DFT results

DFT (r2SCAN) gives ordered In0.25Ga0.5Al0.25Sb [Pmm2] (at 6 GPa) a unit-cell edge length a of 4.278 Å, a lattice parameter b of 4.284 Å, a length of lattice vector c of 12.12 Å, a density ρ of 5.744 g/cm^3, a ⟨d_NN⟩ of 2.605 Å and a shortest Ga–neighbor distance in the first coordination shell of 2.583 Å. DFT (PBEsol) gives ordered Ta0.25Nb0.75As0.25P0.75 [Cm] (under biaxial strain of +1% in the (001) plane) a unit-cell edge length a of 11.97 Å, a lattice parameter b of 3.385 Å, a length of lattice vector c of 6.636 Å, a density ρ of 8.084 g/cm^3, a ⟨d_NN⟩ of 2.531 Å and a shortest Ta–neighbor distance in the first coordination shell of 2.515 Å. DFT (LDA) gives HfTaNb2N4 [Pmm2] (under biaxial strain of -1.5% in the (001) plane) a unit-cell edge length a of 2.930 Å, a lattice parameter b of 5.383 Å, a length of lattice vector c of 5.210 Å, a density ρ of 12.15 g/cm^3, a ⟨d_NN⟩ of 2.165 Å and a shortest Nb–neighbor distance in the first coordination shell of 2.168 Å. DFT (PBEsol) gives GeSb2Te4 [I-4m2] (at 3 GPa) a unit-cell edge length a of 5.916 Å, a length of lattice vector c of 11.61 Å, a density ρ of 6.758 g/cm^3 and a ⟨d_NN⟩ of 2.908 Å. In experiments on GeSb2Te4 (stable, layered, R-3m) at ambient pressure, the density is 6.467 g/cm³ (calculated from lattice parameters).